compound  system  method  remark  largest outward offset of the film's O from its terminal cation layer [Å]
RuAl(110)/Pca2_1-Hf0.5Zr0.5O2(001)/RuAl(110) heterostructure under short-circuit boundary conditions  8 cation planes thick, ordered alloy, CsCl-type RuAl strained to fit the film, abrupt single-domain model, polarization counted from cubic fluorite, with 1/2 N added for each outermost cation at its top interface, polarized toward the top interface, at the interface that the polarization points toward  r2SCAN+rVV10  not checked against measurements  1.41